Crystal, Space group, System, Theory, Remark, Total reaction energy per atom removed [eV]
β-ZrF4(100), -, "reaction Zr* + 4 F* + Hhfac(g) → Zr vacancy + ZrF3(hfac)(g) + HF(g) at a top Zr atom (originally bonded to 6 F), 1.54 nm² cell", RPBE//r2SCAN+rVV10, r2SCAN+rVV10 missed its lab check on which materials etch, 0.89
(100) surface of HfF4, -, "reaction Hf* + 4 F* + 3 Zn(C2H5)2(g) → Hf vacancy + HfF(C2H5)3(g) + 3 ZnF(C2H5)(g) at a top Hf atom (originally bonded to 6 F), surface area of 1.52 nm² per cell", ωB97M-V//r2SCAN+rVV10, r2SCAN+rVV10 missed its lab check on which materials etch, 7.22
"chlorinated m-HfO2(-111), Cl areal density 9.2 × 10¹⁴ cm⁻²", -, "reaction Hf* + 4 Cl* + Hacac(g) → Hf vacancy + HfCl3(acac)(g) + HCl(g) at a top Hf atom (originally bonded to 4 O and 3 Cl), surface area of 1.31 nm² per cell", RPBE//r2SCAN+rVV10, r2SCAN+rVV10 missed its lab check on which materials etch; includes the strain of a crowded layer; may include a rearrangement of the surface, -2.54
(010) surface of YF3, -, "reaction Y* + 3 F* + 3 Hhfac(g) → Y vacancy + Y(hfac)3(g) + 3 HF(g) at a top Y atom (originally bonded to 8 F), surface area of 1.66 nm² per cell", rev-vdW-DF2//r2SCAN+rVV10, r2SCAN+rVV10 missed its lab check on which materials etch, 4.04
"α-Al2O3 (0001), clean surface", -, "reaction Al* + 3 HCl(g) + 2 CO(g) → Al vacancy holding 3 H + AlCl3(CO)2(g) at a top Al atom (originally bonded to 3 O), surface area of 1.37 nm² per cell", ωB97M-V//r2SCAN+rVV10, not checked against measurements; the last uptake includes an O atom's return to its site, -1.93
(100) surface of LiF, -, "reaction Li* + F* + Hacac(g) → Li vacancy + Li(acac)(g) + HF(g) at a top Li atom (originally bonded to 5 F), surface area of 1.18 nm² per cell", ωB97M-V//r2SCAN+rVV10, r2SCAN+rVV10 missed its lab check on which materials etch, 3.32
In2O3(s), Ia-3, etch reaction 1/2 In2O3(s) + 3 CH3COOH(g) → In(CH3COO)3(g) + 1.5 H2O(g), r2SCAN+rVV10, -, 0.21
HfF4(s), C2/c, etch reaction HfF4(s) + 2 CH3SH(g) → HfF2(SCH3)2(g) + 2 HF(g), HSE06-D3(BJ)//r2SCAN+rVV10, only r2SCAN+rVV10 has a lab check's verdict, 4.06
ZnF2(s), P42/mnm, etch reaction ZnF2(s) + 2 HCOOH(g) → Zn(HCOO)2(g) + 2 HF(g), rev-vdW-DF2//r2SCAN+rVV10, only r2SCAN+rVV10 has a lab check's verdict, 1.83
NiCl2(s), R-3m, etch reaction NiCl2(s) + HI(g) → NiClI(g) + HCl(g), ωB97M-V//r2SCAN+rVV10, only r2SCAN+rVV10 has a lab check's verdict, 2.44
clean bixbyite Y2O3(111), -, "reaction Y* + 3 HCOOH(g) → Y vacancy holding 3 H + Y(HCOO)3(g) at a top Y atom (originally bonded to 5 O), surface area of 1.94 nm² per cell", ωB97M-V//r2SCAN+rVV10, r2SCAN+rVV10 missed its lab check on which materials etch, -0.83
BaF2(s), Fm-3m, etch reaction BaF2(s) + HI(g) → BaFI(g) + HF(g), rev-vdW-DF2//r2SCAN+rVV10, only r2SCAN+rVV10 has a lab check's verdict, 3.39
Ga2O3(s), C2/m, etch reaction 1/2 Ga2O3(s) + 3 CH3OH(g) → Ga(OCH3)3(g) + 1.5 H2O(g), HSE06-D3(BJ)//r2SCAN+rVV10, only r2SCAN+rVV10 has a lab check's verdict, 2.01
glassy GaF3, -, "reaction Ga* + 3 F* + Hhfac(g) → Ga vacancy + GaF2(hfac)(g) + HF(g) at a top Ga atom (originally bonded to 5 F), surface area of 1.39 nm² per cell", r2SCAN+rVV10, this method missed its lab check on which materials etch; one site of one small amorphous model, 2.25
clean (10-10)-oriented slab of wurtzite ZnO, -, "reaction Zn* + 2 Htfac(g) → Zn vacancy holding 2 H + Zn(tfac)2(g) (tfac = trifluoroacetylacetonate) at a top Zn atom (originally bonded to 3 O), surface area of 1.34 nm² per cell", rev-vdW-DF2//r2SCAN+rVV10, r2SCAN+rVV10 missed its lab check on which materials etch, -0.86
fluorinated monoclinic ZrO2(-111) surface at a F coverage of 18.0 nm⁻², -, "reaction Zr* + 4 F* + 2 H(Me2amd)(g) → Zr vacancy + ZrF2(Me2amd)2(g) + 2 HF(g) (Me2amd = N,N'-dimethylacetamidinate) at a top Zr atom (originally bonded to already come out onto the surface, 6.4 Å from its site, and has 6 F), rebuilt surface, 1.33 nm² simulation cell", HSE06-D3(BJ)//r2SCAN+rVV10, "r2SCAN+rVV10 missed its lab check on which materials etch; the surface has many rebuilt forms, and lower ones may exist; the surface is metastable, as it has a lower form", 3.16